Computed values

Tl2ClBr (P4/mmm, tetragonal) by PET-MAD-S 1.6 (machine-learned potential) → formation energy -1.14 eV/atom